DFT results

With r2SCAN+rVV10, we obtain for the point defect H(i) in 2H-MoTe2 (space group #194) a nearest-neighbour H–Mo distance, charge state 0 of 1.88 Å.